Task: estimate the binary-encounter-Bethe (BEB) theory on G0W0 levels//ωB97X-D3(BJ) result for gaseous CH2FCHF (name: 1,2-difluoroethyl radical) (remark: not checked against measurements).
Answer: 10 eV total electron ionisation (EI) cross-section 0.0230 Å², 12 eV total electron ionisation (EI) cross-section 0.130 Å², 15 eV total electron ionisation (EI) cross-section 0.404 Å², 20 eV total electron ionisation (EI) cross-section 1.41 Å², 30 eV total electron ionisation (EI) cross-section 3.60 Å² and 50 eV total electron ionisation (EI) cross-section 5.90 Å²

Q: What does RPBE give for an ordered alloy with Co on 1 of 8 Ti sites in TiN [Fm-3m] (neutral Ti7CoN8 cell of symmetry Fm-3m, in tension along [100], other stresses relaxed) (remark: not checked against measurements; earlier instabilities weren't tested; the pure host has one before its peak)?
A: The ideal tensile strength (ITS, first local maximum in true stress) is 25.9 GPa, the ε_eng at peak tensile stress is 15 % and the relative change in ideal tensile strength (ITS) compared with the undoped material is -8.7 %.

Q: What does r2SCAN+rVV10 give for one O atom on free-standing graphene with a hole left by removing the six carbons of one ring (remark: r2SCAN+rVV10 missed the one such barrier measured; a lower site may be missing; the atom falls into the opening, which then holds it; leaving the opening costs more)?
A: The barrier to cross the sheet from the site where it first adsorbs is 0.00 eV.

Task: estimate the RPBE-D3//r2SCAN+rVV10 result for HCOOH adsorbed on fluorinated β-Ga2O3(010), with 2.9 terminal F and 8.7 bridging F per nm² (coverage 0.73 per nm², intact) (remark: not checked against measurements; the surface is metastable, as it has a lower form).
Answer: electronic adsorption energy ΔE_ads, exothermic negative -1.17 eV